Computed values

Q: What does r2SCAN+rVV10 give for a surface O atom (bonded to 2 Ti, and to Si of the adsorbate; 1.1 Å below the adsorbate-free surface's top heavy atom) beside intact adsorbed trisilylamine on hydroxylated anatase TiO2(001) surface (4.7 terminal OH/nm²) (surface concentration Γ = 0.78 nm⁻²) (remark: the real surface's full reconstruction is left out)?
A: The minimum O–Ti bond length is 1.95 Å, the maximum bond distance r_max(O–Ti) is 2.04 Å and the surface–adsorbate O–Si bond length is 1.68 Å.